Simulation summary

We ran ωB97X-D3(BJ) on gaseous Hf(O)H2⁺ (doublet, rearranged, cation of: dihydridooxohafnium) and found that its minimum H atomic spin population (Hirshfeld) is 0.00 and its maximum Hirshfeld spin population ρs(H) is 0.01.